Computed values

SSeTi, isolated sheet, with the lattice vectors of SnSSe by DFT-PBEsol → E<sub>vac</sub> − E<sub>VBM</sub> 6.12 eV
GaS, isolated sheet, +6% in-plane uniaxial strain perpendicular to the shortest lattice vector, other dimensions fixed by PBE0@PBE → E<sub>vac</sub> − E<sub>VBM</sub> 6.99 eV